| Compound | Space group | Method | Result |
|---|---|---|---|
| AlC2Ta2Zr | No. 194 | r2SCAN meta-GGA | volumetric mass density 10.02 g/cm³; energy above the lowest-energy combination of other phases 6 meV atom⁻¹; cohesive energy Ec 7.48 eV atom⁻¹; density of states at the Fermi level 0.24 per eV per atom |
| CsCl-type BiTh | - | r2SCAN meta-GGA | volumetric mass density 11.85 g/cm³; energy above the lowest-energy combination of other phases 87 meV atom⁻¹; cohesive energy Ec 4.77 eV atom⁻¹; density of states at the Fermi level 0.52 per eV per atom |
| Cs3Ge3LuO9 | No. 63 | r2SCAN meta-GGA | volumetric mass density 5.07 g/cm³; energy above the lowest-energy combination of other phases 51 meV atom⁻¹; cohesive energy Ec 4.90 eV atom⁻¹ |
| Na3SrW4O7N5 | P1 | r2SCAN meta-GGA | volumetric mass density 7.44 g/cm³; energy above the lowest-energy combination of other phases 47 meV atom⁻¹; cohesive energy Ec 5.72 eV atom⁻¹ |